Simulation summary

r2SCAN run on Y3Mg3CuAg2 (P-62m) finished: energy of formation = -0.26 eV per atom
r2SCAN run on In2PaNbO8 (Cmmm) finished: energy of formation = -2.73 eV per atom
r2SCAN+rVV10 run on α-KrF2 (I4/mmm) finished: hole mass (in the ab plane) = 4.7 m_e, hole mass (along c) = 2.3 m_e
r2SCAN run on Sc8N5 (R-3m) finished: states at the Fermi level per eV per atom of its element (Sc 3d) = 0.72, states at the Fermi level per eV per atom of its element (N 2p) = 0.029
r2SCAN run on ScTi2InN (P4/mmm) finished: electrons per atom (filled shells, Sc 3d) = 1.8, band centre from the Fermi level (filled shells, Sc 3d) = -2.33 eV, electrons per atom (filled shells, Ti 3d) = 2.8, band centre from the Fermi level (filled shells, Ti 3d) = -1.95 eV, electrons per atom (filled shells, In 5s) = 1.2, band centre from the Fermi level (filled shells, In 5s) = -6.60 eV
r2SCAN run on LaScNi2 (R-3m) finished: states at the Fermi level per eV per atom of its element (La 5d) = 0.98, states at the Fermi level per eV per atom of its element (La 4f) = 0.090, states at the Fermi level per eV per atom of its element (Sc 3d) = 0.86, states at the Fermi level per eV per atom of its element (Ni 3d) = 0.29
r2SCAN run on ThBC (P4122) finished: plasma frequency = 3.37 eV, rms Fermi velocity = 4.55 ×10⁵ m/s, resistivity times mean free path = 21.9 ×10⁻¹⁶ Ω m², lowest plasma frequency = 3.23 eV, highest plasma frequency = 3.43 eV, resistivity times mean free path along best axis = 20.0 ×10⁻¹⁶ Ω m²
r2SCAN run on Ca2Zn4InAl3 (P-4m2) finished: states at the Fermi level = 0.34 per eV per atom